Calculated properties

| crystal | system | theory | remark | result |
|---|---|---|---|---|
| layer of CN adsorbed on the silicon-terminated (210) face of HfSi (indexed with b < c < a) | 1.07 nm² cell | RPBE//rev-vdW-DF2 | not checked against measurements; the surface itself rearranges | mean formation energy per adsorbate (6.5 per nm², against CH4(g), NH3(g) and H2(g)) 2.90 eV |
| Si-terminated NbSi₂(10-12) with an adlayer of N atoms | 1.53 nm² cell | RPBE//rev-vdW-DF2 | not checked against measurements | mean formation energy per adsorbate (0.7 per nm², against N2(g)) -0.74 eV |